Crystal & Symmetry & Functional & Result \\
\hline
palladium rhodium telluride (PdRh$_{3}$Te$_{8}$) & C2/m & r²SCAN+rVV10 & mean Bader atomic volume of palladium 18.2 Å³; mean Bader atomic volume of rhodium 17.8 Å³; mean Bader atomic volume of tellurium 27.3 Å³ \\
NaLaNiWO$_{6}$ & P2$_{1}$/m & r²SCAN+U & mean Bader atomic volume of sodium 8.5 Å³; mean Bader atomic volume of lanthanum 17.1 Å³; mean Bader atomic volume of nickel 8.6 Å³; mean Bader atomic volume of tungsten 8.6 Å³; mean Bader atomic volume of oxygen 12.7 Å³ \\
calcium palladium arsenide (Ca$_{2}$Pd$_{8}$As) & Amm2 & DFT-r2SCAN & mean Bader atomic volume of calcium 13.9 Å³; mean Bader atomic volume of palladium 19.5 Å³; mean Bader atomic volume of arsenic 18.1 Å³ \\
Sc$_{5}$ZrNi$_{6}$ intermetallic & Cmmm & DFT-r2SCAN & mean Bader atomic volume of scandium 10.9 Å³; mean Bader atomic volume of zirconium 14.2 Å³; mean Bader atomic volume of nickel 20.1 Å³ \\
cesium bismuth magnesium fluoride (CsBiMgF$_{6}$) & Imma & DFT-r2SCAN & mean Bader atomic volume of cesium 38.3 Å³; mean Bader atomic volume of bismuth 17.8 Å³; mean Bader atomic volume of magnesium 4.4 Å³; mean Bader atomic volume of fluorine 16.5 Å³ \\
LuCu$_{3}$Al$_{2}$ intermetallic & Cmmm & DFT-r2SCAN & mean Bader atomic volume of lutetium 15.1 Å³; mean Bader atomic volume of copper 17.7 Å³; mean Bader atomic volume of aluminum 11.5 Å³ \\
C5H6N6 & P2/c & r²SCAN+rVV10 & mean Bader atomic volume of carbon 8.3 Å³; mean Bader atomic volume of hydrogen 5.5 Å³; mean Bader atomic volume of nitrogen 13.9 Å³ \\
Sc$_{4}$Mg$_{3}$Cu intermetallic & P4/mmm & DFT-r2SCAN & mean Bader atomic volume of scandium 17.2 Å³; mean Bader atomic volume of magnesium 26.0 Å³; mean Bader atomic volume of copper 28.2 Å³ \\